Computed values

r²SCAN gives SnSi2CGe2 [P3m1, No. 156] (remark: doubtful: it includes the strain energy of another functional's geometry) a heat of formation of 0.27 eV/atom. PET-OMat-S (machine-learned potential) predicts that an isolated sheet of TiPt2S2Se4 has a heat of formation of -0.61 eV/atom. PET-MAD-S 1.6 (machine-learned potential) gives TiTa3C3 [R3m, No. 160] a heat of formation of -0.80 eV/atom. r²SCAN gives SiC2O6 [C222, No. 21] (remark: doubtful: it includes the strain energy of another functional's geometry) a heat of formation of -1.47 eV/atom. PBE+D3 predicts that Ga2AlAs3 [Imm2] (remark: doubtful: it includes the strain energy of another functional's geometry) has a heat of formation of -0.39 eV/atom. LAK gives SrHfTa2O8 [Cm] (remark: doubtful: it includes the strain energy of another functional's geometry) a heat of formation of -3.40 eV/atom. When NaAlSi2O6 (C2/c) is measured, the formation enthalpy is -3027.8 kJ/mol (jadeite, 298.15 K). PBEsol+D3(BJ) gives jadeite (NaAlSi2O6) [C2/c, No. 15] (remark: doubtful: it includes the strain energy of another functional's geometry) a heat of formation of -2.82 eV/atom. GGA-PBE predicts that Al4Sb2AsP [P-42m, No. 111] has a heat of formation of -0.31 eV/atom. GGA-PBE predicts that HfNb2CN2 [Immm, No. 71] (remark: doubtful: it includes the strain energy of another functional's geometry) has a heat of formation of -1.18 eV/atom. BLYP+D3 gives CsRbMg2Br3I3 [P-6m2, No. 187] a heat of formation of -2.06 eV/atom. GGA-PBE predicts that Al6PN2As3 [P31m] has a heat of formation of -0.55 eV/atom. GGA-PBE gives Li3In [Fm-3m, No. 225] a heat of formation of -0.26 eV/atom. PBE+D3(BJ) gives an isolated sheet of ZrAsBr [P3m1, No. 156] (1 layer) a heat of formation of -0.91 eV/atom. PBE+D3(BJ) predicts that Sn2SeS3 [P-3m1, No. 164] has a heat of formation of -0.50 eV/atom. LDA gives monoclinic cobalt monogermanide (remark: doubtful: it includes the strain energy of another functional's geometry) a heat of formation of -0.23 eV/atom. SCAN predicts that V6BiSb3 [R3m, No. 160] (remark: doubtful: it includes the strain energy of another functional's geometry) has a heat of formation of -0.13 eV/atom.